Computed values

Calculations on In4NAsBi2 (P3m1) with DFT (r2SCAN) yield a volumetric mass density of 6.807 g/cm³, an avg. NN distance r_NN of 2.549 Å, an a-axis lattice constant of 4.297 Å, a unit-cell edge length c of 14.74 Å and an average of the 4 shortest interatomic distances from the Bi site of 2.866 Å.
Calculations on rhombohedral potassium metaniobate (-2% equibiaxial strain in (10-10)) with GW (G0W0 from LDA) yield a theoretical smallest direct gap of 4.031 eV.
With HSEsol, we obtain for K3SeO4F (P-43m) (cell parameters taken from K3TeO4F) (remark: doubtful) a harmonic mean of the directional hole effective masses of 6.052 m_0.
With DFT (r2SCAN), we obtain for ordered Ga0.375Al0.625As (Cm) (+1.5% strain applied along the [001] axis) a theoretical smallest direct gap of 1.392 eV.
Calculations on C8H10N2 (P2_1/c) (6 GPa) with r²SCAN+D3(BJ) yield a harmonic mean of the directional hole effective masses of 1.247 m_0.
Calculations on H2Ca2O3 (P-3m1) (-0.8% strain applied along the [11-20] axis) with hybrid DFT (HSE06) (remark: doubtful) yield a harmonic mean of the directional hole effective masses of 1.600 m_0.
Calculations on Ba2ZnHgO4 (P2/m) with M06 yield a theoretical smallest direct gap of 4.600 eV.
With DFT (r2SCAN), we obtain for Au5AgSb (P4/mmm) a formation energy of 0.02 eV/atom.
With DFT (r2SCAN), we obtain for Ge2Sn2STe3 (P4mm) a volumetric mass density of 5.844 g/cm³, an avg. NN distance r_NN of 2.776 Å, an a-axis lattice constant of 4.285 Å, a unit-cell edge length c of 12.34 Å and an average of the 6 shortest interatomic distances from the Ge site of 3.038 Å.
Calculations on Hg2Ge2PAs3 (C2) (+1% equibiaxial strain in (001)) with DFT (r2SCAN) yield a volume of 25.0 A^3/atom.
With DFT (PBEsol), we obtain for W3Co2Al3 (P-62m) (+1.2% equibiaxial strain in (11-20)) a density of states N(E) averaged over approximately E_F ± 0.2 eV of 0.663 states/eV per atom, a strain energy per atom of 3.621 meV atom⁻¹ and an avg. in-plane stress (+ = tension) of 3.562 GPa.
Calculations on Sc4ZrN5 (I4/m) with r²SCAN+SOC yield a formation energy of -2.19 eV/atom.
With DFT (r2SCAN), we obtain for CH4N2Se (Pmc2_1) a m_e* of 1.89 m_0.
With BEEF-vdW, we obtain for Y2FeO4 (I4/mmm) a magnetic moment per atom of 0.38 μ_B/atom.
With DFT (PBEsol), we obtain for RbGeO (I4/mmm) a volume of 25.7 A^3/atom.
In experiments on SnSe (Pnma), the band gap is 0.9 eV (indirect). Calculations on stannous selenide (P6_3/mmc) with DFT (PBEsol) yield a theoretical energy band gap of 0.00 eV.
With HSE06+D3, we obtain for β-oxygen (O) (-2% equibiaxial strain in (0001)) a theoretical energy band gap of 4.18 eV.
Calculations on MgNbCo4Ga2 (P4/mmm) with DFT (PBEsol) yield a volume of 12.4 A^3/atom.
With PET-MAD-S 1.6 (machine-learned potential), we obtain for K5Br4I (C2/m) a lowest q = 0 optical phonon frequency ν_opt (minus sign if imaginary) of 42.59 1/cm.
Calculations on K2CdTiO4 (I-4) ([001]–[110] shear strain: +1.12%) with MACE-MPA-0+D3(BJ) (machine-learned potential) yield a strain energy per atom of 0.166 meV atom⁻¹ and a stress in shear of 0.265 GPa.
Calculations on Freon 13 (Cmc2_1) (1.5 GPa) with DD-r²SCANH yield a theoretical energy band gap of 12.11 eV.
Calculations on BiSbSeTe2 (C2) with DFT (r2SCAN) yield a theoretical energy band gap of 0.15 eV.
Calculations on Ru6Al (R-3) with PBEsol+DMFT yield a theoretical energy band gap of 0.00 eV.
Calculations on Hf5MoCo4 (P4/mmm) (+1.5% shear strain between [100] and [001]) with DFT (r2SCAN) yield an avg. NN distance r_NN of 2.744 Å, a d_min(Hf–first shell) of 2.717 Å and a longest Hf–X distance (X = first-shell neighbor) of 3.367 Å.
Calculations on AgTeS2 (Pmn21) (+2% biaxial strain in the (010) plane) with DFT (LDA) (remark: doubtful: the average over energy may be far from the value at the Fermi level itself, and can even change the other way) yield a density of states N(E) averaged over approximately E_F ± 0.2 eV of 0.206 states/eV per atom.
With DFT (r2SCAN), we obtain for LaPd2SbAs (P4/nmm) a volume of 21.4 A^3/atom.
With mBEEF, we obtain for NbW6Mo (P4/mmm) a theoretical energy band gap of 0.00 eV.
Calculations on AgSnBi (P-43m) with DFT (r2SCAN) yield an a-axis lattice constant of 6.900 Å, a volumetric mass density of 8.808 g/cm³ and an avg. NN distance r_NN of 2.944 Å.
In experiments on MoSe2 (P63/mmc) at ambient pressure, the refractive index is 4.22. With r²SCAN+D3(BJ), we obtain for molybdenum(IV) selenide (P-6m2) (0.5 GPa) an E_onset (α = 10 μm⁻¹) of 1.754 eV, a reflectance (589 nm) of 40.57 %, an optical constant n at 589 nm of 4.418, an optical extinction coefficient at a wavelength of 589 nm of 0.615, an optical constant n at 193 nm of 1.430 and an optical extinction coefficient at a wavelength of 193 nm of 2.420.
With DFT (LDA), we obtain for SrIrIn (Pnma) a density of states N(E) averaged over approximately E_F ± 0.4 eV of 0.469 states/eV per atom.
With hybrid DFT (HSE06), we obtain for Rb2MgCdF6 (Fm-3m) (+1% equibiaxial strain in (001)) a volumetric mass density of 4.483 g/cm³, an avg. NN distance r_NN of 2.237 Å, a d_min(Rb–first shell) of 3.017 Å, a longest Rb–X distance (X = first-shell neighbor) of 3.041 Å and a strain perpendicular to the (001) plane of -0.645 %.
Calculations on GaAlBAs2P (P1) (P1-ordered, unlike-pair fraction 56%) with B3PW91 yield a theoretical energy band gap of 1.76 eV.